Simulation summary

We ran r2SCAN+rVV10 on ZrPt<sub>2</sub>Sn<sub>3</sub> (#115) and found that its density is 10.59 g/cm³, its energy above competing phases is 37 meV/atom, its cohesive energy is 5.54 eV/atom and its states at Fermi level is 0.14 per eV per atom.

When Tl<sub>2</sub>Ti<sub>4</sub>O<sub>9</sub> (#165) is calculated with r2SCAN+rVV10, the density is 5.82 g/cm³ and the cohesive energy is 6.17 eV/atom.

When Sc<sub>2</sub>InN (#194) is calculated with PBEsol, the density is 5.43 g/cm³, the energy above competing phases is 29 meV/atom and the states at Fermi level is 0.57 per eV per atom.

We ran r²SCAN on Dy<sub>3</sub>InSe<sub>6</sub> (#58) and found that its density is 7.37 g/cm³ and its energy above competing phases is 29 meV/atom.

When LiAsF<sub>6</sub> (lithium hexafluoroarsenate(V)) (#148) is calculated with r²SCAN, the density is 3.51 g/cm³ and the energy above competing phases is -137 meV/atom.

We ran r²SCAN on Nd32RhBi15Sb16 (Pm-3m) and found that its density is 7.63 g/cm³, its energy above competing phases is 26 meV/atom and its states at Fermi level is 0.07 per eV per atom.

When CrTi<sub>16</sub>V<sub>7</sub>O<sub>40</sub> (#1) is calculated with r2SCAN+U, the density is 4.41 g/cm³ and the energy above competing phases is 12 meV/atom.

When PaO(OH)<sub>3</sub>·2H<sub>2</sub>O (#5) (NSP calculation) is calculated with r2SCAN+rVV10, the density is 4.06 g/cm³ and the cohesive energy is 4.55 eV/atom.

We ran r2SCAN+rVV10 on Rb<sub>3</sub>Ag<sub>11</sub>Cd<sub>10</sub> (#174) and found that its density is 6.43 g/cm³, its energy above competing phases is 35 meV/atom, its cohesive energy is 2.14 eV/atom and its states at Fermi level is 0.33 per eV per atom.

We ran PBEsol on TaNb<sub>2</sub>O<sub>3</sub> (#123) and found that its density is 9.35 g/cm³, its energy above competing phases is -7 meV/atom and its states at Fermi level is 0.38 per eV per atom.

We ran PBEsol on BaThW<sub>4</sub>Si<sub>4</sub>C<sub>2</sub> (#123) and found that its density is 10.48 g/cm³, its energy above competing phases is 77 meV/atom and its states at Fermi level is 0.42 per eV per atom.

When Tl2Ag2GeS4 (C222) is calculated with r²SCAN, the density is 5.54 g/cm³ and the cohesive energy is 3.18 eV/atom.

We ran r²SCAN on BaTmCuS<sub>3</sub> (#11) and found that its density is 5.44 g/cm³ and its energy above competing phases is 36 meV/atom.

When Ti2AuC (P-3m1) is calculated with r²SCAN, the density is 8.96 g/cm³, the energy above competing phases is 83 meV/atom, the cohesive energy is 5.78 eV/atom and the states at Fermi level is 0.41 per eV per atom.

As measured, In2O3 (Ia-3) has a density of 7.179 g/cm³ (D5_3) and a cohesive energy of 4.4626 eV per atom (cubic, 0 K). When bixbyite indium sesquioxide is calculated with r²SCAN, the density is 7.04 g/cm³, the energy above competing phases is -519 meV/atom and the cohesive energy is 4.51 eV/atom.

When AgGaTeSe (I212121) is calculated with r2SCAN+rVV10, the density is 5.86 g/cm³, the energy above competing phases is 15 meV/atom and the cohesive energy is 3.25 eV/atom.